Relaxed structures from a DFT study of these cases:
- an O vacancy with added NH near the interface of orthorhombic Hf0.5Zr0.5O2(100) on amorphous SiO2
- an O vacancy near the interface of orthorhombic Hf0.5Zr0.5O2(100) on amorphous SiO2

They can include metastable forms and reference structures, such as a clean host or a free molecule. Learned potentials proposed many of the starting structures, and made any amorphous part.

A periodic cell (HHf25NO173Si37Zr25, charge +4), relaxed in r2SCAN:
262
Lattice="11.3069 0 0 0.0483 11.343 0 0 0 25.8547" pbc="T T T"
O 11.178 10.268 0.041
O 6.727 1.048 0.148
O 2.849 5.999 0.112
O 4.933 7.658 0.213
O 9.297 1.854 0.282
O 0.331 6.756 0.291
O 7.256 8.827 0.251
O 4.86 4.092 0.403
O 2.448 10.919 0.362
Zr 2.416 1.824 0.949
Zr 9.108 4.084 0.918
Hf 1.078 4.957 0.928
Hf 3.559 9.289 1.033
Zr 4.633 5.838 1.241
Zr 11.288 8.584 1.159
Hf 5.913 2.748 1.334
Zr 6.827 10.68 1.251
Hf 10.459 0.588 1.425
Hf 8.221 7.373 1.369
O 8.794 10.715 1.747
O 4.247 1.571 1.79
O 10.915 3.665 1.832
O 6.582 6.167 1.84
O 1.858 8.43 1.865
O 7.686 3.294 2.421
O 5.316 10.076 2.405
O 0.928 1.066 2.486
O 2.029 3.379 2.455
O 9.905 7.902 2.533
O 3.205 5.564 2.625
O 8.891 5.579 2.573
O 4.164 7.896 2.639
O 6.492 1.001 2.741
O 11.039 10.207 2.69
O 0.699 6.108 2.926
O 5.288 3.983 3.015
O 7.482 8.64 2.968
O 9.789 1.591 3.127
O 3.004 10.704 3.056
Zr 4.599 0.492 3.602
Zr 0.26 2.823 3.602
Zr 7.05 5.083 3.608
Zr 2.419 7.308 3.575
Zr 9.259 9.674 3.688
Hf 5.641 8.576 3.93
Hf 7.952 1.784 3.999
Hf 3.426 4.052 3.979
Hf 10.296 6.281 3.977
Hf 1.246 10.865 3.98
O 3.486 1.956 4.494
O 10.33 4.212 4.526
O 5.819 6.509 4.461
O 1.24 8.768 4.494
O 8.087 11.074 4.537
O 9.577 8.064 5.036
O 5.061 10.319 5.043
O 0.502 1.264 5.096
O 7.306 3.524 5.059
O 2.755 5.788 5.1
O 1.67 3.535 5.233
O 8.455 5.805 5.203
O 3.938 8.068 5.249
O 6.166 1.269 5.333
O 10.703 10.361 5.29
O 4.685 4.226 5.715
O 0.167 6.484 5.724
O 6.957 8.794 5.675
O 9.163 1.974 5.801
O 2.447 11.053 5.762
Zr 9.116 4.056 6.247
Zr 4.585 6.322 6.22
Zr 0.091 8.598 6.233
Zr 2.312 1.781 6.274
Zr 6.856 10.861 6.262
Hf 8.119 7.401 6.529
Hf 10.377 0.593 6.621
Hf 5.864 2.855 6.617
Hf 1.375 5.109 6.619
Hf 3.653 9.653 6.59
O 6.425 6.218 7.109
O 1.948 8.481 7.107
O 4.134 1.738 7.232
O 10.942 3.951 7.21
O 8.687 10.8 7.197
O 9.881 7.939 7.617
O 0.828 1.112 7.737
O 7.629 3.427 7.72
O 3.167 5.617 7.675
O 5.402 10.213 7.684
O 8.785 5.66 7.826
O 2 3.366 7.916
O 4.305 7.961 7.868
O 11.075 10.184 7.863
O 6.527 1.133 7.983
O 7.51 8.521 8.331
O 5.289 3.928 8.43
O 0.772 6.251 8.363
O 3.048 10.772 8.412
O 9.76 1.721 8.518
Zr 2.543 7.409 8.81
Zr 9.232 9.664 8.834
Zr 4.734 0.586 8.95
Zr 0.172 2.858 8.927
Zr 6.938 5.251 8.884
Hf 10.198 6.378 9.104
Hf 1.213 10.866 9.21
Hf 7.856 2.009 9.286
Hf 3.481 3.991 9.251
Hf 5.708 8.695 9.283
O 5.66 6.599 9.725
O 1.31 8.789 9.652
O 10.406 4.377 9.883
O 3.533 1.908 10.016
O 8.341 11.311 9.991
O 2.757 5.77 10.211
O 9.633 8.084 10.19
O 5.165 10.437 10.319
O 0.475 1.222 10.431
O 7.284 3.76 10.415
O 8.416 5.994 10.402
O 10.746 10.291 10.405
O 1.663 3.458 10.529
O 6.226 1.451 10.646
O 3.875 8.165 10.63
O 7.082 8.994 10.907
O 0.028 6.519 11.048
O 9.094 2.316 11.149
O 4.628 4.274 11.077
O 2.365 10.893 11.152
Hf 9.78 0.496 11.319
Zr 0.187 8.536 11.316
Zr 9.055 4.362 11.513
Hf 1.293 5.121 11.548
Zr 4.466 6.356 11.482
Zr 2.253 1.574 11.575
Zr 6.734 10.97 11.726
Hf 8.248 7.631 11.811
Hf 5.997 3.066 12.098
O 6.413 6.436 12.158
Hf 3.417 9.489 12.31
O 1.749 8.429 12.415
O 10.966 4.027 12.496
O 8.552 11.089 12.6
O 9.882 8.74 12.739
O 2.626 5.979 12.814
O 3.534 1.113 13.039
O 8.886 5.959 13.018
O 5.161 10.433 13.132
O 10.984 11.145 13.146
O 6.149 1.288 13.163
O 7.56 3.922 13.196
N 0.759 0.405 13.331
O 1.967 3.394 13.299
O 4.594 7.683 13.257
O 7.287 8.375 13.491
O 4.679 3.508 13.563
Si 6.138 7.279 13.592
Si 4.844 0.561 13.85
Si 0.43 3.819 13.9
Si 10.152 9.603 14.069
Si 7.915 5.244 14.165
O 2.744 9.928 14.234
H 1.11 0.181 14.28
Si 3.331 3.568 14.388
O 0.703 5.338 14.419
Si 2.2 6.074 14.428
O 6.589 6.096 14.636
O 11.142 2.588 14.686
O 0.238 9.141 14.663
O 3.181 5.01 15.117
O 2.186 7.471 15.167
Si 1.792 9.043 15.187
O 9.048 9.763 15.189
O 4.792 0.723 15.461
O 2.934 2.44 15.471
O 8.825 5.025 15.471
O 0.328 0.355 15.987
Si 11.067 1.865 16.157
Si 4.134 1.889 16.432
O 9.503 7.449 16.377
O 9.509 1.757 16.498
O 5.094 3.197 16.581
Si 9.122 9.009 16.675
O 1.677 9.595 16.711
Si 9.428 5.866 16.756
O 10.839 5.155 17.111
O 0.588 2.788 17.174
Si 0.468 10.567 17.202
O 7.52 3.139 17.4
O 7.707 9.151 17.449
O 10.371 9.762 17.388
Si 6.051 3.618 17.831
O 3.644 1.45 17.906
Si 8.752 2.234 17.857
Si 11.147 3.898 18.112
O 8.595 5.67 18.093
O 6.079 5.192 18.222
O 0.672 0.126 18.511
O 8.261 0.913 18.615
O 9.819 3.145 18.68
Si 7.027 8.944 18.948
O 5.571 2.729 19.087
Si 7.329 5.858 19.06
O 5.418 9.075 19.197
O 0.792 4.331 19.303
Si 4.238 1.864 19.392
O 7.31 7.425 19.375
O 1.315 6.916 19.657
O 0.608 9.403 19.926
O 7.748 10.021 19.905
Si 8.464 0.09 19.992
Si 0.299 10.97 20.009
O 4.66 0.527 20.161
O 10.059 11.186 20.273
O 3.294 2.695 20.426
O 7.512 5.067 20.449
Si 1.221 5.457 20.356
Si 1.535 8.259 20.54
O 3.07 8.758 20.476
Si 4.674 8.809 20.638
O 2.678 5.155 20.952
O 1.057 0.425 21.132
O 7.932 1.01 21.176
O 5.119 4.369 21.229
O 5.189 7.442 21.344
Si 3.599 3.946 21.449
O 0.188 5.526 21.607
Si 4.7 0.164 21.746
Si 6.619 4.635 21.728
O 5.091 9.94 21.726
O 0.96 7.99 22.04
O 7.245 3.295 22.346
O 3.291 0.411 22.446
Si 7.24 1.694 22.426
Si 1.716 0.639 22.573
O 5.753 1.081 22.557
Si 0.409 6.639 22.768
O 6.524 5.797 22.856
Si 5.477 7.03 22.88
O 3.383 3.706 23.049
O 1.415 2.115 23.175
O 4.096 6.687 23.647
O 10.367 6.734 23.649
O 6.174 8.236 23.734
O 1.216 10.908 23.673
O 8.106 1.361 23.766
O 1.591 6.249 23.794
Si 2.525 2.859 24.121
Si 2.807 6.94 24.607
O 3.352 1.767 24.985
Si 10.178 6.417 25.231
O 2.635 8.459 25.162
Si 5.88 8.679 25.231
Si 7.928 1.875 25.257
Si 1.129 11.092 25.253
O 1.867 3.573 25.489
O 10.684 4.768 25.512
O 7.432 3.377 25.633
O 5.203 10.101 25.634
O 0.595 1.218 25.799
O 8.638 5.871 25.806
O 9.678 7.964 25.835

A periodic cell (HHf25NO173Si37Zr25, charge +2), relaxed in r2SCAN:
262
Lattice="11.3069 0 0 0.0483 11.343 0 0 0 25.8547" pbc="T T T"
O 9.681 7.986 -0.002
O 11.181 10.276 0.031
O 2.87 6.013 0.133
O 6.73 1.067 0.154
O 4.946 7.656 0.212
O 9.303 1.88 0.291
O 0.341 6.777 0.302
O 7.263 8.839 0.257
O 4.866 4.102 0.404
O 2.44 10.918 0.369
Zr 2.425 1.836 0.942
Zr 9.116 4.114 0.931
Hf 1.094 4.972 0.924
Hf 3.552 9.287 1.022
Zr 11.29 8.602 1.172
Zr 4.639 5.842 1.262
Zr 6.829 10.693 1.26
Hf 10.466 0.603 1.427
Hf 5.914 2.769 1.35
Hf 8.228 7.391 1.386
O 8.796 10.731 1.744
O 4.253 1.586 1.786
O 10.922 3.687 1.827
O 6.591 6.182 1.848
O 1.861 8.441 1.87
O 7.691 3.313 2.427
O 5.321 10.086 2.405
O 0.933 1.083 2.471
O 2.033 3.399 2.452
O 9.911 7.92 2.549
O 3.209 5.577 2.641
O 8.897 5.6 2.581
O 4.167 7.91 2.64
O 6.492 1.016 2.743
O 11.04 10.226 2.684
O 0.703 6.124 2.933
O 5.291 4.007 3.015
O 7.485 8.658 2.972
O 3.009 10.723 3.048
O 9.79 1.611 3.116
Zr 4.599 0.503 3.607
Zr 0.264 2.845 3.603
Zr 7.057 5.103 3.628
Zr 2.424 7.323 3.589
Zr 9.264 9.691 3.702
Hf 5.644 8.586 3.94
Hf 7.953 1.804 4.005
Hf 3.428 4.07 3.997
Hf 10.306 6.296 3.995
Hf 1.253 10.88 3.975
O 3.493 1.974 4.481
O 10.333 4.231 4.521
O 5.822 6.522 4.466
O 1.242 8.786 4.494
O 8.087 11.091 4.532
O 9.575 8.082 5.049
O 5.063 10.33 5.037
O 0.506 1.278 5.062
O 7.301 3.543 5.061
O 2.756 5.803 5.108
O 1.675 3.549 5.238
O 8.463 5.821 5.219
O 6.169 1.285 5.336
O 3.942 8.077 5.252
O 10.706 10.377 5.273
O 4.687 4.24 5.722
O 0.177 6.507 5.726
O 6.959 8.803 5.679
O 2.459 11.071 5.743
O 9.166 2.001 5.773
Zr 4.579 6.334 6.249
Zr 0.084 8.62 6.246
Zr 2.311 1.795 6.276
Zr 9.116 4.072 6.272
Zr 6.85 10.878 6.276
Hf 10.373 0.618 6.602
Hf 5.867 2.866 6.638
Hf 1.373 5.126 6.639
Hf 8.121 7.418 6.561
Hf 3.653 9.667 6.596
O 6.43 6.223 7.119
O 1.944 8.508 7.111
O 4.127 1.756 7.229
O 10.947 3.97 7.192
O 8.683 10.828 7.182
O 9.885 7.957 7.632
O 0.826 1.127 7.665
O 7.628 3.432 7.722
O 3.157 5.638 7.678
O 5.399 10.224 7.673
O 8.792 5.676 7.85
O 11.061 10.207 7.83
O 1.993 3.38 7.938
O 4.296 7.969 7.869
O 6.521 1.146 7.982
O 7.509 8.546 8.34
O 9.759 1.756 8.448
O 5.273 3.93 8.443
O 0.765 6.265 8.362
O 3.05 10.792 8.391
Zr 2.526 7.421 8.832
Zr 0.174 2.863 8.934
Zr 6.947 5.238 8.901
Zr 9.224 9.726 8.861
Zr 4.723 0.611 8.966
Hf 10.203 6.435 9.144
Hf 1.205 10.868 9.165
Hf 7.895 1.959 9.309
Hf 3.471 3.951 9.307
Hf 5.703 8.694 9.288
O 1.254 8.787 9.63
O 5.673 6.596 9.722
O 10.437 4.405 9.901
O 3.501 1.896 10.044
O 8.308 11.308 9.987
O 2.747 5.762 10.215
O 9.617 8.14 10.217
O 0.534 1.221 10.256
O 5.152 10.441 10.288
O 7.309 3.732 10.418
O 8.429 5.989 10.41
O 10.706 10.36 10.356
O 6.204 1.461 10.637
O 1.639 3.464 10.59
O 3.878 8.162 10.6
O 7.034 8.956 10.944
O 0.03 6.587 11.039
O 9.156 2.277 11.132
O 4.646 4.276 11.081
O 2.284 10.832 11.145
Zr 0.188 8.659 11.371
Hf 9.877 0.47 11.531
Zr 9.063 4.326 11.507
Zr 4.459 6.358 11.474
Zr 2.131 1.498 11.631
Hf 1.255 5.166 11.553
Zr 6.736 10.963 11.693
Hf 8.248 7.606 11.834
Hf 5.976 3.04 12.095
O 6.407 6.376 12.162
Hf 3.378 9.49 12.311
O 1.796 8.299 12.357
O 10.951 4.043 12.53
O 8.495 11.068 12.6
O 2.673 5.891 12.824
O 9.888 8.506 12.809
O 11.127 10.565 12.948
N 0.225 0.653 12.977
O 3.484 1.009 13.031
O 8.86 5.889 13.013
O 6.109 1.257 13.144
O 5.174 10.38 13.112
O 7.546 3.851 13.213
O 4.593 7.628 13.254
O 1.908 3.317 13.363
O 4.62 3.418 13.55
O 7.286 8.297 13.536
Si 6.129 7.213 13.595
Si 4.821 0.498 13.823
Si 0.407 3.856 13.938
H 0.329 0.825 13.969
Si 10.3 9.474 14.043
Si 7.896 5.184 14.159
O 2.753 9.845 14.203
Si 3.287 3.489 14.396
O 0.726 5.387 14.397
Si 2.26 6.044 14.434
O 6.56 6.014 14.639
O 11.078 2.735 14.838
O 0.272 8.859 14.77
O 3.166 4.925 15.142
O 9.169 9.739 15.144
O 2.344 7.418 15.213
Si 1.845 8.971 15.188
O 4.795 0.667 15.444
O 2.919 2.371 15.502
O 8.821 5.008 15.468
O 0.346 0.374 15.955
Si 11.074 1.865 16.219
Si 4.146 1.827 16.418
O 9.515 7.429 16.402
O 9.525 1.687 16.592
O 5.102 3.145 16.556
Si 9.184 9.014 16.633
Si 9.434 5.844 16.743
O 1.747 9.605 16.689
O 10.835 5.112 17.111
Si 0.525 10.567 17.149
O 0.585 2.737 17.292
O 7.526 3.142 17.37
O 7.763 9.185 17.419
O 10.43 9.757 17.375
Si 6.049 3.608 17.791
O 3.686 1.404 17.911
Si 8.729 2.233 17.892
O 8.602 5.638 18.083
Si 11.122 3.885 18.156
O 6.072 5.187 18.173
O 0.762 0.088 18.483
O 8.153 0.962 18.679
O 9.781 3.152 18.727
Si 7.066 8.953 18.905
Si 7.321 5.85 19.017
O 5.579 2.751 19.073
O 5.459 9.105 19.193
O 0.747 4.358 19.348
O 7.305 7.42 19.306
Si 4.266 1.861 19.385
O 1.344 6.932 19.689
O 7.809 9.987 19.895
Si 8.471 0.084 19.997
O 0.61 9.409 19.978
Si 0.334 10.983 19.974
O 4.719 0.544 20.171
O 10.089 11.249 20.165
O 3.306 2.685 20.414
O 7.491 5.082 20.419
Si 1.216 5.475 20.387
O 3.104 8.784 20.466
Si 1.569 8.279 20.567
Si 4.712 8.828 20.633
O 2.67 5.134 20.968
O 1.051 0.448 21.121
O 5.114 4.367 21.217
O 7.964 0.914 21.255
O 5.215 7.458 21.342
Si 3.6 3.928 21.453
O 0.191 5.565 21.64
Si 6.616 4.633 21.704
O 5.125 9.955 21.729
Si 4.716 0.176 21.755
O 1.023 8.005 22.075
O 7.264 3.283 22.282
O 3.288 0.407 22.414
Si 7.252 1.687 22.441
Si 1.717 0.657 22.564
O 5.755 1.099 22.579
O 6.529 5.788 22.838
Si 0.439 6.667 22.808
Si 5.487 7.03 22.883
O 1.421 2.139 23.149
O 3.409 3.685 23.051
O 4.106 6.686 23.642
O 10.391 6.781 23.672
O 6.191 8.228 23.741
O 1.219 10.93 23.667
O 8.113 1.397 23.787
O 1.613 6.248 23.823
Si 2.53 2.855 24.13
Si 2.832 6.951 24.635
O 3.323 1.735 24.974
O 2.665 8.481 25.146
Si 5.89 8.682 25.239
Si 7.931 1.902 25.281
Si 10.188 6.442 25.256
Si 1.133 11.104 25.253
O 1.878 3.584 25.486
O 10.687 4.792 25.512
O 7.436 3.404 25.641
O 5.214 10.107 25.626
O 0.592 1.229 25.79
O 8.642 5.894 25.811

A periodic cell (HHf25NO173Si37Zr25, charge +3, net moment 1 μB), relaxed in r2SCAN:
262
Lattice="11.3069 0 0 0.0483 11.343 0 0 0 25.8547" pbc="T T T"
O 11.184 10.258 0.026
O 6.731 1.025 0.159
O 2.845 5.991 0.153
O 4.93 7.638 0.205
O 7.248 8.807 0.245
O 9.299 1.83 0.272
O 0.31 6.737 0.318
O 4.853 4.055 0.423
O 2.439 10.9 0.371
Zr 2.44 1.81 0.917
Zr 9.113 4.07 0.914
Hf 1.075 4.926 0.9
Hf 3.541 9.264 1.023
Zr 4.637 5.817 1.236
Zr 11.286 8.578 1.155
Zr 6.835 10.655 1.262
Hf 10.472 0.574 1.423
Hf 5.923 2.725 1.352
Hf 8.223 7.361 1.375
O 8.806 10.692 1.747
O 4.262 1.535 1.782
O 10.917 3.639 1.824
O 6.586 6.146 1.847
O 1.848 8.412 1.882
O 7.708 3.271 2.429
O 2.044 3.373 2.434
O 5.331 10.059 2.42
O 0.944 1.048 2.482
O 9.917 7.882 2.54
O 8.902 5.562 2.567
O 4.166 7.89 2.633
O 3.26 5.551 2.66
O 11.045 10.194 2.697
O 6.51 0.977 2.753
O 0.722 6.071 2.937
O 5.314 3.932 3.037
O 7.49 8.631 2.965
O 9.803 1.566 3.129
O 3.012 10.68 3.066
Zr 4.607 0.466 3.6
Zr 0.283 2.799 3.592
Zr 7.065 5.058 3.609
Zr 2.424 7.291 3.574
Zr 9.273 9.65 3.692
Hf 5.644 8.555 3.929
Hf 7.972 1.759 4.01
Hf 3.441 4.026 3.981
Hf 10.314 6.255 3.972
Hf 1.256 10.843 3.987
O 3.491 1.927 4.482
O 10.34 4.183 4.521
O 5.829 6.487 4.457
O 1.241 8.746 4.505
O 8.114 11.049 4.555
O 9.59 8.042 5.034
O 0.513 1.241 5.099
O 7.323 3.498 5.072
O 2.768 5.765 5.106
O 5.072 10.298 5.052
O 1.681 3.513 5.214
O 8.469 5.779 5.189
O 3.944 8.045 5.243
O 6.2 1.238 5.343
O 10.712 10.338 5.326
O 4.696 4.189 5.72
O 0.174 6.464 5.725
O 6.974 8.772 5.665
O 9.178 1.94 5.819
O 2.456 11.028 5.764
Zr 9.128 4.029 6.245
Zr 4.602 6.298 6.216
Zr 2.325 1.756 6.267
Zr 0.089 8.576 6.255
Zr 6.878 10.83 6.267
Hf 8.146 7.378 6.523
Hf 5.886 2.821 6.624
Hf 1.396 5.089 6.601
Hf 3.666 9.633 6.584
Hf 10.386 0.56 6.659
O 6.449 6.186 7.096
O 1.947 8.485 7.116
O 4.171 1.664 7.19
O 10.96 3.921 7.196
O 8.68 10.782 7.255
O 9.895 7.918 7.62
O 0.852 1.079 7.738
O 7.66 3.381 7.747
O 3.177 5.609 7.664
O 5.426 10.173 7.694
O 8.813 5.63 7.8
O 4.318 7.928 7.841
O 2.024 3.348 7.873
O 11.045 10.179 7.947
O 6.545 1.099 8.019
O 7.53 8.474 8.295
O 5.309 3.921 8.4
O 0.791 6.22 8.352
O 3.074 10.713 8.417
O 9.778 1.689 8.562
Zr 2.537 7.422 8.818
Zr 4.746 0.561 8.949
Zr 0.194 2.848 8.903
Zr 6.97 5.198 8.858
Zr 9.198 9.654 8.918
Hf 10.231 6.341 9.092
Hf 3.497 4.013 9.203
Hf 5.722 8.644 9.237
Hf 1.244 10.824 9.244
Hf 7.873 1.959 9.351
O 5.704 6.564 9.702
O 1.296 8.769 9.687
O 3.577 1.96 9.85
O 10.374 4.315 9.865
O 2.765 5.779 10.187
O 9.677 8.043 10.16
O 8.396 11.314 10.153
O 0.536 1.228 10.409
O 8.429 5.929 10.363
O 5.238 10.381 10.369
O 1.691 3.47 10.493
O 7.235 3.715 10.455
O 3.925 8.15 10.545
O 10.803 10.283 10.547
O 6.191 1.378 10.662
O 7.242 9.037 10.762
O 0.043 6.487 11.041
O 4.582 4.247 11.068
O 2.529 10.996 11.1
O 9.025 2.257 11.222
Hf 10.059 0.604 11.444
Zr 0.167 8.51 11.434
Zr 2.387 1.664 11.52
Zr 9.037 4.308 11.532
Zr 4.464 6.351 11.455
Hf 1.325 5.121 11.553
Zr 6.808 10.923 11.642
Hf 8.244 7.551 11.708
O 6.402 6.457 12.138
Hf 5.917 3.052 12.155
Hf 3.491 9.541 12.229
O 1.858 8.421 12.294
O 10.968 3.937 12.429
O 2.698 6.05 12.742
O 3.975 1.518 12.794
O 9.792 8.403 12.751
O 9.039 10.826 12.815
O 8.868 5.906 12.982
O 5.181 10.555 13.086
O 11.143 0.884 13.16
O 6.455 1.278 13.206
O 7.487 3.946 13.228
O 4.596 7.767 13.203
N 1.135 1.012 13.263
O 1.998 3.582 13.29
O 7.225 8.514 13.304
Si 6.139 7.374 13.53
O 4.74 3.839 13.653
Si 5.031 0.696 13.781
Si 9.731 9.676 13.798
Si 0.421 3.935 13.851
O 2.7 10.104 14.018
O 0.619 5.538 14.103
O 0.062 9.681 14.065
H 1.399 0.826 14.236
Si 7.882 5.279 14.161
Si 2.102 6.276 14.285
Si 3.337 3.823 14.399
O 6.63 6.252 14.616
Si 1.528 9.314 14.789
O 11.142 2.949 14.892
O 1.859 7.713 14.864
O 3.01 5.247 15.133
O 8.903 9.598 15.154
O 4.815 0.9 15.372
O 2.95 2.62 15.413
O 8.779 5.092 15.484
O 0.251 0.528 15.955
Si 11.01 2.011 16.207
Si 4.138 2.038 16.367
O 9.597 7.46 16.443
O 1.418 9.668 16.366
O 9.443 1.892 16.521
O 5.056 3.371 16.569
Si 9.085 8.993 16.656
Si 9.418 5.885 16.779
O 10.8 5.121 17.137
Si 0.366 10.664 17.069
O 10.252 9.906 17.319
O 0.539 2.757 17.357
O 7.473 3.292 17.382
O 7.674 9.075 17.461
O 3.658 1.537 17.826
Si 6.008 3.757 17.833
Si 8.661 2.345 17.868
O 8.568 5.748 18.115
Si 11.081 3.911 18.205
O 6.042 5.319 18.268
O 0.774 0.009 18.45
O 8.081 1.038 18.593
O 9.717 3.208 18.757
Si 7.007 8.956 18.966
O 5.539 2.823 19.057
Si 7.324 5.925 19.109
O 5.388 9.05 19.182
Si 4.225 1.922 19.332
O 0.723 4.361 19.386
O 7.33 7.476 19.505
O 1.282 6.938 19.699
Si 8.411 0.174 19.921
O 7.695 10.103 19.864
Si 0.27 10.968 19.936
O 0.471 9.384 20.016
O 10.03 11.306 20.031
O 4.663 0.576 20.082
O 3.27 2.727 20.378
Si 1.196 5.486 20.409
O 3.009 8.826 20.438
O 7.502 5.069 20.459
Si 1.487 8.288 20.574
Si 4.617 8.825 20.616
O 2.662 5.173 20.975
O 0.969 0.424 21.106
O 7.977 1.039 21.187
O 5.102 4.373 21.229
Si 3.58 3.947 21.44
O 5.089 7.46 21.353
Si 4.673 0.201 21.669
Si 6.598 4.647 21.735
O 0.174 5.55 21.663
O 5.06 9.977 21.669
O 1 7.995 22.1
O 3.25 0.451 22.336
Si 7.228 1.708 22.415
O 7.227 3.311 22.362
Si 1.675 0.649 22.528
O 5.734 1.102 22.489
O 6.495 5.828 22.838
Si 0.413 6.655 22.822
Si 5.425 7.043 22.88
O 3.374 3.672 23.031
O 1.377 2.123 23.137
O 4.073 6.663 23.672
O 10.359 6.763 23.678
O 6.125 8.259 23.718
O 1.232 10.916 23.656
O 8.068 1.353 23.764
O 1.575 6.231 23.851
Si 2.502 2.83 24.101
Si 2.797 6.931 24.652
O 3.305 1.71 24.944
O 2.626 8.46 25.17
Si 5.867 8.673 25.232
Si 1.139 11.086 25.24
Si 7.922 1.856 25.262
Si 10.167 6.412 25.254
O 1.869 3.558 25.468
O 10.671 4.754 25.5
O 7.43 3.358 25.642
O 5.198 10.092 25.651
O 0.596 1.207 25.795
O 8.628 5.862 25.811
O 9.665 7.963 25.85
